Calculated properties

DFT (HSE06) gives ZnMo2O4 in Fd-3m (start: HSE06) a HSE06 starting-point band gap for G0W0 of 2.44 eV. DFT (HSE06) predicts that Li2FeF5 in C2/c has a HSE06 starting-point band gap for G0W0 of 4.96 eV. DFT (HSE06) predicts that Ge2VO6 in C2/c has a HSE06 starting-point band gap for G0W0 of 2.85 eV. DFT (HSE06) predicts that elpasolite Rb2NaCrF6 has a HSE06 starting-point band gap for G0W0 of 5.85 eV. DFT (HSE06) gives La4CoO8 in Cmmm a HSE06 starting-point band gap for G0W0 of 2.40 eV. DFT (HSE06) gives ZnCrF5 in C2/c a HSE06 starting-point band gap for G0W0 of 4.75 eV. DFT (HSE06) predicts that CuV2O6 in P-1 has a HSE06 starting-point band gap for G0W0 of 3.31 eV. DFT (HSE06) predicts that Fe9O10 in P-1 (start: HSE06) has a HSE06 starting-point band gap for G0W0 of 1.72 eV.